{"formula": "YSi (210)", "sg": "Pnma", "case": "Si-terminated, with Y beneath", "xc": "DFT (r2SCAN)", "displacement of surface silicon atoms away from the middle of the slab [Å]": 0.01}
{"formula": "NiPdF6", "sg": "R-3", "xc": "r2SCAN+U", "minimum Pd–F interatomic distance [Å]": 1.92, "minimum Ni–F interatomic distance [Å]": 1.99}
{"formula": "CuSi2P3", "sg": "Cc", "case": "V_{Si}, Wyckoff site 4a, x = 0.01, y = 0.25, z = 0.5", "xc": "r2SCAN with HSE06 band edges", "unpaired-spin count for q = 0": 0.00, "unpaired-spin count for q = -2": 0.00, "unpaired-spin count for q = -3": 1}
{"formula": "SbPS4", "sg": "P-1", "case": "Sb_{i}", "xc": "r2SCAN+rVV10 with HSE06 band edges", "remark": "further charges may be stable", "ε(3+/-) − Ev [eV]": 1.45, "Ec − ε(3+/-) [eV]": 1.29}
{"formula": "Ruddlesden-Popper Ba2ZrS4 (110)", "case": "terminated by a half layer of S, with Ba2ZrS2 beneath", "xc": "r2SCAN+rVV10", "E_surf [J m⁻²]": 0.62}
{"formula": "trigonal Mg3Sb2 (10-11)", "case": "Mg-terminated, with Sb beneath, from the bulk band edges", "xc": "hybrid DFT (HSE06)", "electron affinity [eV]": 3.19, "expt.": "Mg3Sb2 (P-3m1): electron affinity 3 eV"}
{"formula": "GdTe (110)", "sg": "Fm-3m", "case": "terminated by a half layer of GdTe, with GdTe beneath", "xc": "r2SCAN+rVV10", "scalar surface stress ½ Tr f (positive if tensile) [N/m]": 0.4}
{"formula": "keithconnite (Pd20Te7)", "case": "neutral V_{Pd}, Pd-rich growth conditions, 6c site at fractional coordinates (0, 0, 0.38)", "xc": "DFT (r2SCAN)", "E_f (unrelaxed) [eV]": 0.55, "change in total magnetic moment [μB]": 0.0}
{"formula": "MgZnS2", "sg": "P-4m2", "case": "S_{i}, defect formation energy minimized over growth conditions", "xc": "r2SCAN with HSE06 band edges", "formation energy E_f of the defect with charge -2 for a Fermi level at the top of the valence band [eV]": 7.99}
{"formula": "ThTe2I2", "sg": "C2/m", "xc": "r2SCAN+rVV10", "E_exfol [meV Å⁻²]": 14.0, "exfoliation energy per atom [meV atom⁻¹]": 77, "ionization potential (IP) of the isolated layer [eV]": 5.75}
{"formula": "Ni2B", "sg": "I4/mcm", "case": "Ni vacancy diffusion, path: the easiest that leads in all three directions", "xc": "r2SCAN on a learned potential's paths", "3D migration barrier [eV]": 1.45}
{"formula": "TlUBr6", "sg": "Cc", "xc": "r2SCAN+rVV10", "E_form [eV/atom]": -1.32}
{"formula": "BaW2TeO9", "sg": "P21", "case": "Te_{W}, Wyckoff site 2a, x = 0.28, y = 0.52, z = 0.26", "xc": "r2SCAN with HSE06 band edges", "unpaired-spin count for q = +2": 0.00, "unpaired-spin count for q = +1": 1, "unpaired-spin count for q = 0": 0.00, "unpaired-spin count for q = -2": 0.00}
{"formula": "Sr6Nb7O21", "sg": "R-3", "case": "(11-20) surface, ending in 2 O over SrNbO, 2 O and SrNb", "xc": "DFT (r2SCAN)", "vacuum work function [eV]": 3.17}
{"formula": "β-Ba2TiO4", "case": "V_{Ti}, defect formation energy minimized over growth conditions", "xc": "r2SCAN with HSE06 band edges", "remark": "further charges may be stable", "formation energy for EF in the middle of the band gap [eV]": 1.96}
{"formula": "Ag2CdSiS4", "sg": "Pmn21", "case": "S_{Cd}", "xc": "r2SCAN with HSE06 band edges", "remark": "further charges may be stable", "ε(-/2-) − Ev [eV]": 1.36, "Ec − ε(-/2-) [eV]": 0.84}